First-principles data

one-shot HSE06 on r2SCAN+rVV10 orbitals and geometries run on a free-standing (001) film of 6 cation layers cut from α-PbO2-type (Pbcn) TiO2, indexed on a 4.5 × 5.5 × 4.9 Å cell, 2×1 cell, with 2 HF taken up on each face per 50 Å² cell (remark: not checked against measurements) finished: specific surface energy (mean of both faces, relative to the crystal and free HF at 0 K) = 0.07 J m-2, E_ads per HF on the clean slab (negative if exothermic) = -1.687 eV
r2SCAN+rVV10 on rescaled PBEsol geometries run on tungsten (W) [Im3̄m, no. 229], (312) face, unreconstructed (211) vicinal (remark: not checked against measurements) finished: specific surface energy = 4.18 J m-2; vs expt.: W (Im-3m): mean surface energy = 2.9 J/m² (crystal-vapour)
one-shot HSE06 on r2SCAN+rVV10 orbitals and geometries run on a free-standing (211) film of 5 cation layers cut from antipolar orthorhombic (Pbca) ZrO2, indexed on a 10.1 × 5.3 × 5.1 Å cell, at +1.5% biaxial strain, bare (remark: not checked against measurements; it may have no barrier to the lower form; only metastable) finished: specific surface energy (mean of both faces, relative to the equally strained crystal) = 1.21 J m-2, energy difference ΔE relative to the undeformed monoclinic (P21/c) bulk crystal = 429.8 meV per cation
r2SCAN on r2SCAN+rVV10 geometries run on unsupported (001) nanosheet comprising 6 cationic layers of t-Hf₀.₅Zr₀.₅O₂ (P42/nmc), indexed with a = 3.6 Å, b = 3.6 Å, c = 5.2 Å, alternating Hf/Zr planes, -1.5% in-plane biaxial strain, unpassivated (remark: not checked against measurements; it may have no barrier to the lower form; only metastable) finished: specific surface energy (mean of both faces, relative to the equally strained crystal) = 1.39 J m-2, energy difference ΔE relative to the undeformed monoclinic (P21/c) bulk crystal = 510.2 meV per cation, size of the vacuum-level shift from one face to the other = 0.00 eV
r2SCAN+rVV10 run on a free-standing (100) film of 4 cation layers cut from non-polar orthorhombic (Pbcn) HfO2, indexed on a 4.9 × 5.7 × 5.2 Å cell, bare (remark: not checked against measurements; it may have no barrier to the lower form; only metastable) finished: specific surface energy (mean of both faces) = 2.34 J m-2, relative energy ΔE referenced to monoclinic P21/c bulk = 1205.6 meV per cation, energy relative to the most stable structure found for this film = 54 meV per cation, size of the vacuum-level shift from one face to the other = 0.00 eV
one-shot HSE06 on r2SCAN+rVV10 orbitals and geometries run on freestanding rutile-type GeO₂ (P42/mnm) nanosheet with (001) faces and a thickness of 10 cation layers, 8 adsorbed H₂O per face in a 2×2 cell (78 Å²) (remark: the same calculation in r2SCAN+rVV10 missed its lab check) finished: specific surface energy (mean of both faces, relative to the crystal and free H2O at 0 K) = -0.20 J m-2, E_ads per H₂O on the clean slab (negative if exothermic) = -1.442 eV
DFT (PBEsol) run on cobalt (Co) [P6₃/mmc, no. 194], (303̄4) face, unreconstructed stepped surface, (101̄1) terraces with closely spaced top two planes, PBEsol minimum-energy edge termination with 7-fold coordinated Co as its least coordinated atom (remark: not checked against measurements) finished: specific surface energy = 2.94 J m-2; vs expt.: Co (phase not stated): mean surface energy = 2.282 J/m² (high temperature, printed temperature unit doubtful)
LDA on rescaled PBEsol geometries run on Pt [Fm-3m], (221) surface, unreconstructed, vicinal to (111) (remark: not checked against measurements) finished: specific surface energy = 2.19 J m-2; vs expt.: Pt (Fm-3m): mean surface energy = 2.28 J/m² (at the melting point)
LDA on r2SCAN+rVV10 geometries run on a free-standing (0001) film of 3 cation layers cut from wurtzite (P63mc) GaN, 2×2 cell, with 3 × (OH⁻ added on the positive face and H⁺ added on the negative face) per 35 Å² cell (remark: not checked against measurements) finished: specific surface energy (mean of both faces, relative to the crystal and free H2O at 0 K) = 0.15 J m-2, energy with respect to bulk wurtzite (P63mc) and gas-phase H₂O at 0 K = 56.0 meV per cation
DFT (PBEsol) run on titanium nitride (TiN) [Fm3̄m, no. 225], (553) face, bulk-terminated steps on Ti-terminated (111) terraces, most stable edge termination in PBEsol at chemical potentials midway between the elemental limits, lowest-coordinated atom Ti (CN = 3), N excess of 0.67 per step period versus bulk plus terraces (remark: not checked against measurements) finished: specific surface energy (chemical potentials midway between the pure elements' limits) = 3.54 J m-2
LDA on rescaled PBEsol geometries run on nickel (Ni) [Fm3̄m, no. 225], (5 1̄ 1) face, unreconstructed (100) vicinal (remark: not checked against measurements) finished: specific surface energy = 2.98 J m-2